Relaxed structures from a DFT study of AlH3 adsorbed on Pt(111)

They can include metastable forms and reference structures, such as a clean host or a free molecule. Learned potentials proposed many of the starting structures, and made any amorphous part.

A slab (AlH3Pt76), relaxed in rev-vdW-DF2 with the first 38 atoms held:
80
Lattice="12.1874 0 0 -6.0937 10.5546 0 0 0 22.5" pbc="T T F"
Pt 0 0 6
Pt 4.811 0.555 6
Pt 9.622 1.111 6
Pt 2.245 1.667 6
Pt 7.056 2.222 6
Pt -0.321 2.777 6
Pt 4.49 3.333 6
Pt 9.301 3.889 6
Pt 1.924 4.444 6
Pt 6.735 5 6
Pt -0.641 5.555 6
Pt 4.169 6.111 6
Pt -3.207 6.666 6
Pt 1.604 7.222 6
Pt 6.414 7.777 6
Pt -0.962 8.333 6
Pt 3.849 8.888 6
Pt -3.528 9.444 6
Pt 1.283 9.999 6
Pt 3.207 0.37 8.283
Pt 8.018 0.926 8.283
Pt 0.641 1.481 8.283
Pt 5.452 2.037 8.283
Pt 10.263 2.592 8.283
Pt 2.886 3.148 8.283
Pt 7.697 3.703 8.283
Pt 0.321 4.259 8.283
Pt 5.132 4.814 8.283
Pt -2.245 5.37 8.283
Pt 2.566 5.925 8.283
Pt 7.377 6.481 8.283
Pt 0 7.036 8.283
Pt 4.811 7.592 8.283
Pt -2.566 8.147 8.283
Pt 2.245 8.703 8.283
Pt -5.132 9.258 8.283
Pt -0.321 9.814 8.283
Pt 4.49 10.369 8.283
Pt 1.602 0.189 10.538
Pt 6.413 0.738 10.533
Pt 3.844 1.857 10.535
Pt 8.672 2.404 10.536
Pt 6.099 3.517 10.528
Pt 8.353 5.179 10.539
Pt 5.776 6.287 10.526
Pt 3.204 7.394 10.538
Pt -4.161 7.958 10.527
Pt 0.638 8.505 10.535
Pt 5.453 9.071 10.527
Pt -1.928 9.626 10.529
Pt 2.887 10.177 10.53
Pt 11.238 1.31 10.56
Pt 1.274 2.977 10.617
Pt -1.257 4.071 10.615
Pt 3.51 4.623 10.561
Pt 0.955 5.718 10.615
Pt -1.589 6.83 10.563
Pt 4.822 0.57 12.836
Pt 9.569 1.058 12.832
Pt 2.285 1.623 12.825
Pt 7.065 2.213 12.83
Pt 4.575 3.309 12.837
Pt 9.261 3.88 12.825
Pt 6.745 5.003 12.839
Pt 4.24 6.147 12.835
Pt -3.27 6.703 12.841
Pt 1.628 7.274 12.821
Pt 6.424 7.772 12.825
Pt -0.975 8.417 12.836
Pt 3.858 8.885 12.832
Pt -3.524 9.442 12.84
Pt 1.272 10.007 12.83
Pt 6.104 10.475 12.836
Pt -0.386 2.601 12.967
Pt 2.115 4.465 12.964
Pt -0.75 5.712 12.966
H -0.44 2.452 14.591
Al 0.322 4.259 14.562
H 2.252 4.489 14.593
H -0.827 5.832 14.594

A slab (AlH3Pt76), relaxed in rev-vdW-DF2 with the first 38 atoms held:
80
Lattice="12.1874 0 0 -6.0937 10.5546 0 0 0 22.5" pbc="T T F"
Pt 0 0 6
Pt 4.811 0.555 6
Pt 9.622 1.111 6
Pt 2.245 1.667 6
Pt 7.056 2.222 6
Pt -0.321 2.777 6
Pt 4.49 3.333 6
Pt 9.301 3.889 6
Pt 1.924 4.444 6
Pt 6.735 5 6
Pt -0.641 5.555 6
Pt 4.169 6.111 6
Pt -3.207 6.666 6
Pt 1.604 7.222 6
Pt 6.414 7.777 6
Pt -0.962 8.333 6
Pt 3.849 8.888 6
Pt -3.528 9.444 6
Pt 1.283 9.999 6
Pt 3.207 0.37 8.283
Pt 8.018 0.926 8.283
Pt 0.641 1.481 8.283
Pt 5.452 2.037 8.283
Pt 10.263 2.592 8.283
Pt 2.886 3.148 8.283
Pt 7.697 3.703 8.283
Pt 0.321 4.259 8.283
Pt 5.132 4.814 8.283
Pt -2.245 5.37 8.283
Pt 2.566 5.925 8.283
Pt 7.377 6.481 8.283
Pt 0 7.036 8.283
Pt 4.811 7.592 8.283
Pt -2.566 8.147 8.283
Pt 2.245 8.703 8.283
Pt -5.132 9.258 8.283
Pt -0.321 9.814 8.283
Pt 4.49 10.369 8.283
Pt 1.609 0.18 10.542
Pt 11.22 1.292 10.528
Pt 1.288 2.955 10.528
Pt -1.281 4.068 10.529
Pt 3.533 4.616 10.529
Pt 8.337 5.179 10.542
Pt 0.967 5.736 10.529
Pt 5.769 6.291 10.529
Pt -1.596 6.853 10.53
Pt 3.205 7.405 10.541
Pt -4.164 7.958 10.531
Pt 5.451 9.073 10.528
Pt 3.863 1.831 10.569
Pt 8.643 2.401 10.566
Pt 6.101 3.499 10.568
Pt 0.65 8.531 10.567
Pt -1.908 9.638 10.567
Pt 2.869 10.182 10.568
Pt 6.418 0.739 10.658
Pt 0.001 0 12.835
Pt 9.672 1.12 12.826
Pt 2.175 1.696 12.842
Pt -0.321 2.786 12.833
Pt 4.461 3.371 12.832
Pt 9.369 3.938 12.831
Pt 1.926 4.427 12.836
Pt 6.728 5.08 12.837
Pt -0.619 5.553 12.831
Pt 4.174 6.108 12.835
Pt -3.202 6.672 12.83
Pt 1.621 7.138 12.838
Pt 6.417 7.784 12.83
Pt -0.972 8.285 12.829
Pt 3.924 8.856 12.839
Pt -3.58 9.402 12.836
Pt 7.123 2.383 12.949
Pt 4.651 0.538 12.953
Pt 1.392 9.861 12.953
H 4.447 0.495 14.565
Al 6.427 0.742 14.585
H 7.208 2.577 14.561
H 1.508 9.688 14.565
